DFT results

When Al(iPr-amd)(CH3)* dissociation on Al/Co-terminated CoAl(110) (forming Al(CH3)* + iPr-amd*) (iPr-amd: N,N'-diisopropylacetamidinate) is calculated with rev-vdW-DF2, the Al-N distance in the transition state (breaking bond) is 2.46 Å, the magnitude of the transition state's imaginary frequency (rigid slab) is 59 cm-1, the net Bader charge on the adsorbate in the transition state is -0.16 e and the zero-point correction to the forward barrier is -0.03 eV.